r2SCAN predicts that the (001) face of silicon after addition of 1 oxygen, 1 silicon and 1 hydrogen atoms (structure no. 154264) has an energy change from the start of -0.68 eV.